First-principles data

r2SCAN run on PtAg3 [P4/mmm] finished: density = 12.92 g/cm³, mean distance to the nearest neighbour = 2.842 Å, lattice constant a = 2.842 Å, lattice constant c = 8.257 Å, mean distance from the Ag site to its 12 nearest neighbours = 2.875 Å
HSE06 run on As1 P1 Sr3 [Pmmn] finished: energy of formation = -1.17 eV per atom
r2SCAN run on Mg5 Te6 Zn1 [P-31m], under uniaxial strain of -1% in the [0001] direction finished: lowest optical phonon at the zone centre (negative if imaginary) = 45.97 cm⁻¹
PBEsol run on SrCaSb4 [P-1] finished: energy of formation = -0.67 eV per atom
PBEsol run on Cd1 Mg2 O5 Zn2 [Imm2] (remark: doubtful) finished: mean electronic relative permittivity = 4.479, mean lattice thermal conductivity at 300 K = 16.63 W/(m K), mean lattice thermal conductivity at 300 K with a single isotope of each element = 17.66 W/(m K), long-wavelength refractive index (mean over directions) = 2.116
PET-OMAD-S (machine-learned potential) run on Sn1 Zn1 Zr6 [P-6m2] finished: volume = 20.7 Å³ per atom
HSE06+D3(BJ) run on ordered In0.75Ga0.25Se [R3m] finished: volume = 26.9 Å³ per atom
HSE06 run on ordered Sr2Sb0.5As0.5 [P4/mmm] finished: lowest optical phonon at the zone centre (negative if imaginary) = 56.66 cm⁻¹
DD-RSH-CAM run on Mg4InGaAs2N8 [Pm], on the lattice of Mg4InGaSb2N8 finished: computed band gap = 3.23 eV
PBEsol run on Au1 Ca1 Sr1 Zn1 [Amm2] finished: energy of formation = -0.48 eV per atom
PET-OMAD-S (machine-learned potential) run on MgPbP2O8 [C2/m] finished: lowest optical phonon at the zone centre (negative if imaginary) = 87.04 cm⁻¹, mean lattice thermal conductivity at 300 K = 4.709 W/(m K), mean lattice thermal conductivity at 300 K with a single isotope of each element = 4.726 W/(m K)
rSCAN run on Li3 Ta1 Te4 [P-43m] finished: computed band gap = 2.01 eV